Q: What does HSE06 give for Sr3Sc2Bi4 in C2/m?
A: The theoretical Eg^dir is 0.99 eV, the theoretical energy gap including spin-orbit interaction is 0.50 eV and the theoretical lowest direct energy gap with spin–orbit effects is 0.92 eV.

Task: estimate the r²SCAN result for LaMg5Ag4 in P4/mmm.
Answer: volume 20.4 Å³/atom